DFT results

hydroxylated (101) surface of α-cristobalite SiO2, 4.9 OH nm⁻², all single silanols, reaction O-H* + SiMe3(OMe) → O-SiMe3* + MeOH (first ligand exchange), 1.63 nm² cell by rev-vdW-DF2//r²SCAN+rVV10 (remark: r2SCAN+rVV10 missed its lab check on barriers) → activation barrier (from the adsorbed state) 1.30 eV, transition-state energy (relative to the separated reactants) 0.52 eV, reverse barrier (from the adsorbed products) 1.69 eV
F/Si(100)-(2×1) with F-Si-Si-F dimers, etch step (*Si)2(*SiF)SiF + MeOH(g) → (*Si)2(*SiF)Si(OCH3) + HF(g) (MeOH replacing F), 1.18 nm² cell by HSE06-D3(BJ)//r²SCAN+rVV10 (remark: r2SCAN+rVV10 missed its lab check on barriers) → activation barrier (from the adsorbed state) 0.85 eV, transition-state energy (relative to the separated reactants) 0.38 eV, reverse barrier (from the adsorbed products) 0.78 eV, overall barrier (largest rise from any state to a later one, desorption included) 0.85 eV